Task: estimate the r2SCAN result for Ti3Ru2Sn3 in P-62m.
Answer: cell volume per atom 17.7 Å^3/atom

Q: What does PBEsol give for Sr₂Y₂O₅ in C2/m?
A: The cell volume per atom is 15.7 Å^3/atom.

Task: estimate the PBEsol result for Mn₄Fe₂Pd₂CoNi₃ in I4mm.
Answer: cell volume per atom 12.3 Å^3/atom

Q: What does PBEsol give for Ni5Cu4 in I4/mmm?
A: The cell volume per atom is 10.7 Å^3/atom.

Q: What does PET-MAD-S 1.6 (machine-learned potential) give for Zn₂SnSe₃S in Cm?
A: The cell volume per atom is 24.8 Å^3/atom.

Q: What does GAM give for ScGaAl8N10 in C2/m?
A: The cell volume per atom is 8.9 Å^3/atom.

Task: estimate the PBEsol result for AgLaCdF6 in P-6.
Answer: cell volume per atom 13.4 Å^3/atom

Q: What does MACE-MPA-0+D3(BJ) (machine-learned potential) give for YFBr2 in Immm?
A: The cell volume per atom is 28.2 Å^3/atom.

Task: estimate the r2SCAN result for Mg₃RuPd₂InGe₂ in Amm2.
Answer: cell volume per atom 16.8 Å^3/atom

Q: What does PBEsol give for MgYAu₂ in P4/mmm?
A: The cell volume per atom is 19.9 Å^3/atom.

Q: What does r2SCAN give for Rb₂NiCl₅ in I4mm?
A: The cell volume per atom is 29.3 Å^3/atom.

Task: estimate the PBEsol result for Nb4GeSe8 in F-43m.
Answer: cell volume per atom 21.6 Å^3/atom

Q: What does r2SCAN give for V4ZnGeC2 in P-6m2?
A: The cell volume per atom is 11.8 Å^3/atom.

Q: What does r2SCAN give for TaNiSi in R3̄m?
A: The cell volume per atom is 15.0 Å^3/atom.

Task: estimate the r2SCAN+rVV10 result for CoPdGe₂Si₂ in R3m.
Answer: cell volume per atom 15.0 Å^3/atom

Q: What does r2SCAN give for CdSn₅S₆ in C2/m?
A: The cell volume per atom is 24.2 Å^3/atom.